First-principles data

RbGd2AgS4 [Cmcm] by r2SCAN+rVV10 -> energy of formation -1.84 eV/atom
Ga2VO4 [Imma] by r²SCAN -> largest atomic moment 2.08 μB, magnetisation 0.00 T, size of the spin polarisation at Fermi level 0.00 %, lead of parallel spins over the best other order -115 meV per magnetic atom
KAg3Te2 [C2/m] by r2SCAN+rVV10 -> energy of formation -0.44 eV/atom
Nd3BiO6 [Ia-3], (111) facet by r²SCAN (remark: 4f levels left out) -> ionization energy 4.75 eV